Computed values

When the (100) surface of NbRhPtCu in I-4m2 (7.8 Å film) is calculated with vdW-DF3-opt1, the work function φ is 4.9 eV. When a 2D slab of PtVS4 in C2/m (1L nanosheet) is calculated with GGA-PBEsol, the work function φ is 5.9 eV. We ran r2SCAN meta-GGA on a (11-20)-cut slab of ordered ZrZnGa0.5Al0.5 (ca. 8 Å thick, outermost aluminum exchanged for indium) and found that its work function φ is 4.6 eV. We ran r2SCAN meta-GGA on the (001) surface plane of InCu2 in Cmcm (10.7 Å slab) and found that its work function φ is 4.5 eV. When the (100) surface plane of InZrSc2 in I-4m2 (6.5 Å slab) is calculated with r2SCAN meta-GGA, the work function φ is 3.5 eV. When the (100) surface plane of CuAg7 in Cmmm (11.7 Å slab) is calculated with HSE06 hybrid DFT, the work function φ is 4.1 eV. When the (001) surface plane of ULiN2 in I41/amd (13.8 Å slab) is calculated with GGA-PBEsol, the work function φ is 1.8 eV. We ran r2SCAN meta-GGA on the (10-11) surface plane of Co6TiSi6 in P6/mmm (3.6 Å slab) and found that its work function φ is 4.7 eV. We ran DFT-LDA on the (110) surface of CoNi2Cu in P4/mmm (7.0 Å film) and found that its work function φ is 5.1 eV. When the (100) surface of CaMgIn in P4/nmm (13.4 Å film) is calculated with GGA-PBEsol, the work function φ is 3.3 eV. When the (100) surface plane of Ga2Co5Mn in I4/mmm (10.0 Å slab) is calculated with GGA-PBEsol, the work function φ is 4.8 eV. We ran r²SCAN+SOC on the (110) surface plane of BiAuPd2 in Fm-3m (4.6 Å slab) and found that its work function φ is 4.4 eV. When the (101) surface plane of AlZn4Sc5 in P4/mmm (6.5 Å slab) is calculated with GGA-PBEsol, the work function φ is 3.6 eV. When the (110) surface plane of Sn2Ag4La3Ge2 in C2/m (6.5 Å slab) is calculated with r2SCAN meta-GGA, the work function φ is 3.3 eV. We ran r²SCAN+D3(BJ)-ATM on the (001) surface plane of Sn2PdMg2 in I41/amd (19.6 Å slab) and found that its work function φ is 4.0 eV. We ran r2SCAN meta-GGA on the (001) surface plane of Ga6PdRu5 in Immm (19.1 Å slab) and found that its work function φ is 4.8 eV. When the (11-20) surface of Pd2Ni2AgIn5 in P3m1 (4.4 Å film) is calculated with r2SCAN meta-GGA, the work function φ is 4.4 eV. We ran SCAN+rVV10 on the (010) surface plane of SnNb2Hf in P21/m (5.4 Å slab) and found that its work function φ is 4.0 eV. When the (101) surface plane of Ni5Pt in P4/mmm (12.5 Å slab) is calculated with mBEEF, the work function φ is 4.4 eV. When a (101)-cut slab of Au2LaCa2 (thickness: approx. 8 Å, indexing: ordered cell, substitution: Ba for outermost Ca) is calculated with r2SCAN meta-GGA, the work function φ is 2.5 eV. When the (10-10) surface plane of Ag3Au2La3 in P-62m (12.9 Å slab) is calculated with r²SCAN+SOC, the work function φ is 2.9 eV. When the (10-10) surface plane of Zn2Cu3Mg in P63/mmc (7.2 Å slab) is calculated with WC, the work function φ is 4.0 eV. We ran SCAN+rVV10 on the (0001) surface of Nb3W in R-3m (3.7 Å film) and found that its work function φ is 3.8 eV. We ran r2SCAN meta-GGA on the (100) surface plane of InZn2AuLa in I-4m2 (4.4 Å slab) and found that its work function φ is 3.9 eV. We ran r2SCAN meta-GGA on the (11-20) surface plane of Ni2LaMgP2 in P-3m1 (7.9 Å slab) and found that its work function φ is 3.6 eV. When the (10-10) surface of La6In2Al in P-62m (14.6 Å film) is calculated with GGA-PBEsol, the work function φ is 2.9 eV. When a 2D slab of MoTaS2Te2 in Pm (3-layer) is calculated with r²SCAN+rVV10 (remark: doubtful), the work function φ is 5.0 eV. We ran BEEF-vdW on the (100) surface plane of CuY3O in Cmcm (5.3 Å slab) and found that its work function φ is 3.0 eV. We ran r2SCAN meta-GGA on the (110) surface plane of IrNbTaTi in F-43m (11.2 Å slab) and found that its work function φ is 4.5 eV. When the (110) surface of Ba4GaO in Pmn21 (12.4 Å film) is calculated with HSE12s, the work function φ is 2.4 eV. We ran DFT-LDA on the (110) surface plane of ZnAgMn in P4/nmm (5.9 Å slab) and found that its work function φ is 4.8 eV. When the (010) surface plane of PdFeSb4 in P21/c (9.5 Å slab) is calculated with r2SCAN meta-GGA (remark: doubtful: the cells may differ in a second way, such as a distortion that only some of them made, so their differences needn't come from the stated change), the work function φ is 4.5 eV.